{"compound": "tetragonal Ba1 Bi2 Pd4", "space_group": "#136", "system": "V_Bi⁰, 28-atom simulation cell, with respect to the elemental phases", "method": "GGA-PBEsol", "E_form [eV]": 1.45}
{"compound": "triclinic Ba1 Mg11 Zn1", "space_group": "#2", "system": "Zn_Mg⁰ (next to 2 Ba, 9 Mg and 1 Zn), 26-atom simulation cell, with respect to the elemental phases", "method": "r²SCAN", "E_form [eV]": -0.01}
{"compound": "tetragonal Ag1 Al1 Au2", "space_group": "#123", "system": "Al_Au⁰, 32-atom simulation cell, with respect to the elemental phases", "method": "SCAN+rVV10", "remark": "doubtful: it includes the strain energy of another functional's geometry", "E_form [eV]": 0.30}
{"compound": "tetragonal Ag2 La4 O1", "space_group": "#139", "system": "H_i⁰, 35-atom simulation cell, with respect to the elemental phases", "method": "HSE", "remark": "doubtful: it includes the strain energy of another functional's geometry", "E_form [eV]": -0.54}
{"compound": "triclinic Ag1 In1 Mn1 Te3", "space_group": "#1", "system": "Te_i⁰, 36-atom simulation cell, with respect to the elemental phases", "method": "PET-OMat-S (machine-learned potential)", "E_form [eV]": 1.22}
{"compound": "monoclinic Au1 Pd4 Pt3", "space_group": "#12", "system": "V_Pd⁰ (next to 3 Au, 4 Pd and 5 Pt), 32-atom simulation cell, with respect to the elemental phases", "method": "HSE", "remark": "doubtful: it includes the strain energy of another functional's geometry", "E_form [eV]": 1.09}
{"compound": "monoclinic Cd6 S1 Se4 Te1", "space_group": "#8", "system": "V_Cd⁰ (site 2 of 6), 36-atom simulation cell, with respect to the elemental phases", "method": "r²SCAN+D3(BJ)-ATM", "E_form [eV]": 3.50}
{"compound": "trigonal Cd5 S4 Te2 Zn1", "space_group": "#156", "system": "V_S⁰ (site 3 of 4), 36-atom simulation cell, with respect to the elemental phases", "method": "r²SCAN+SOC", "remark": "doubtful: it includes the strain energy of another functional's geometry", "E_form [eV]": 3.50}
{"compound": "Ba2Sr6Au", "space_group": "Fm-3m", "system": "neutral Ba interstitial, 36-atom cell, from the pure elements", "method": "MACE-MPA-0 (machine-learned potential)", "E_form [eV]": 1.68}
{"compound": "orthorhombic Cu3 Ga1 Sr4", "space_group": "#25", "system": "V_Sr⁰ (next to 7 Cu and 6 Sr), 32-atom simulation cell, with respect to the elemental phases", "method": "HSE", "remark": "doubtful: it includes the strain energy of another functional's geometry", "E_form [eV]": 1.41}
{"compound": "orthorhombic As1 Ca1 Mg1 P1 Sr1", "space_group": "#36", "system": "Sr_Ca⁰, 60-atom simulation cell, with respect to the elemental phases", "method": "LDA", "remark": "doubtful: it includes the strain energy of another functional's geometry", "E_form [eV]": 0.05}
{"compound": "monoclinic Pb5 Se3 Sn1 Te3", "space_group": "#8", "system": "V_Se⁰ (site 1 of 3), 36-atom simulation cell, with respect to the elemental phases", "method": "LDA", "remark": "doubtful: it includes the strain energy of another functional's geometry", "E_form [eV]": 2.41}